DFT results

formula; space group; system; theory; remark; result
LaY2In; P4/mmm; -; vdW-DF; -; "density of electronic states g(E) within roughly 0.2 eV on either side of the Fermi level 1.102 states/eV per atom; mean Fermi speed 2.714 10⁵ m/s"
Ta2NbNi; P4/mmm; -; r2SCAN+rVV10; -; "density of electronic states g(E) within roughly 0.2 eV on either side of the Fermi level 0.952 states/eV per atom; mean Fermi speed 3.809 10⁵ m/s"
PtLaZn; No. 129; -; HSEsol+SOC; -; density of electronic states g(E) within roughly 0.2 eV on either side of the Fermi level 0.484 states/eV per atom
lanthanum monogermanide (LaGe); No. 62; lattice parameters set to ZrGe values; r2SCAN+SOC; -; density of electronic states g(E) within roughly 0.2 eV on either side of the Fermi level 0.734 states/eV per atom
Ni2AuZn3; P4/mmm; on the lattice of Ni2AuCu3; r²SCAN; doubtful; density of electronic states g(E) within roughly 0.2 eV on either side of the Fermi level 0.405 states/eV per atom
γ-titanium aluminide; No. 123; under +3.6% shear between [001] and [110]; HSE; -; "density of electronic states g(E) within roughly 0.2 eV on either side of the Fermi level 0.555 states/eV per atom; mean Fermi speed 5.425 10⁵ m/s; strain energy per atom 8.352 meV per atom; shearing stress (τ) 4.626 GPa"
RhAuMg2; No. 225; lattice parameters set to Mg2AuAg values; HSEsol+SOC; -; "density of electronic states g(E) within roughly 0.2 eV on either side of the Fermi level 0.444 states/eV per atom; mean Fermi speed 6.417 10⁵ m/s"
Pt4VMnMo2; No. 65; lattice parameters set to Ta2MnVPt4 values; MS-B86bl; doubtful; "density of electronic states g(E) within roughly 0.2 eV on either side of the Fermi level 0.691 states/eV per atom; spin polarization P close to the Fermi level -7.15 %; maximum spin magnetic moment on a single atom 3.544 μB"
Ni2LaMgSb2; No. 164; -; HSE; -; "density of electronic states g(E) within roughly 0.2 eV on either side of the Fermi level 0.389 states/eV per atom; Hill shear modulus 43.55 GPa; Young's modulus E in the Hill approximation 113.0 GPa; elastic constant C11 171.8 GPa; elastic constant C12 73.10 GPa; elastic constant C13 56.39 GPa"
Zr2PdAl3; R-3m; -; r2SCAN+SOC; -; density of electronic states g(E) within roughly 0.2 eV on either side of the Fermi level 0.876 states/eV per atom
CuIrHf2; No. 225; lattice parameters set to Hf2FeCu values; r2SCAN+rVV10; -; "density of electronic states g(E) within roughly 0.2 eV on either side of the Fermi level 0.595 states/eV per atom; mean Fermi speed 4.530 10⁵ m/s"
Hf3TiC4; Cmmm; -; r2SCAN+rVV10; -; density of electronic states g(E) within roughly 0.2 eV on either side of the Fermi level 0.123 states/eV per atom
GaIr3Sc2; No. 166; lattice parameters set to Y2Ir3Ga values; HSE; -; density of electronic states g(E) within roughly 0.2 eV on either side of the Fermi level 0.509 states/eV per atom
NbCoPtSi2; I-4m2; -; TM; -; density of electronic states g(E) within roughly 0.2 eV on either side of the Fermi level 0.735 states/eV per atom
AlAgTi6; No. 187; -; HSE; doubtful: the average over energy may be far from the value at the Fermi level itself, and can even change the other way; density of electronic states g(E) within roughly 0.2 eV on either side of the Fermi level 0.998 states/eV per atom
TiWNiAl; F-43m; -; r²SCAN; -; "density of electronic states g(E) within roughly 0.2 eV on either side of the Fermi level 1.239 states/eV per atom; mean Fermi speed 2.234 10⁵ m/s; direction-averaged Drude plasma frequency 4.026 eV; directionally averaged resistivity–mean free path product 8.013 10⁻¹⁶ Ω m²"
ordered W0.625Mo0.375; No. 6; -; r²SCAN; -; density of electronic states g(E) within roughly 0.2 eV on either side of the Fermi level 0.405 states/eV per atom
VPt2Al; Fm-3m; -; LDA (VWN); -; "density of electronic states g(E) within roughly 0.2 eV on either side of the Fermi level 1.248 states/eV per atom; mean Fermi speed 2.558 10⁵ m/s; spin polarization P close to the Fermi level 43.94 %; maximum spin magnetic moment on a single atom 1.273 μB"
Pt5Mn; No. 123; -; HSE; not the ground state; "density of electronic states g(E) within roughly 0.2 eV on either side of the Fermi level 0.547 states/eV per atom; spin polarization P close to the Fermi level 43.94 %; maximum spin magnetic moment on a single atom 4.361 μB"
Pd3Hf; No. 221; -; HSE; -; density of electronic states g(E) within roughly 0.2 eV on either side of the Fermi level 0.111 states/eV per atom
RuTi6Te2; No. 189; -; r²SCAN; -; density of electronic states g(E) within roughly 0.2 eV on either side of the Fermi level 0.942 states/eV per atom
GaAgNi2; No. 139; -; GGA-PBEsol; -; "density of electronic states g(E) within roughly 0.2 eV on either side of the Fermi level 0.364 states/eV per atom; mean Fermi speed 6.644 10⁵ m/s; Hill shear modulus 47.90 GPa; Young's modulus E in the Hill approximation 131.5 GPa; elastic constant C11 211.7 GPa; elastic constant C12 147.9 GPa"
Ti2HfScO4; No. 10; -; HSE; -; density of electronic states g(E) within roughly 0.2 eV on either side of the Fermi level 0.406 states/eV per atom
Ga2Co; No. 123; +2% (110) biaxial strain; HSE; -; "density of electronic states g(E) within roughly 0.2 eV on either side of the Fermi level 0.407 states/eV per atom; mean Fermi speed 7.084 10⁵ m/s"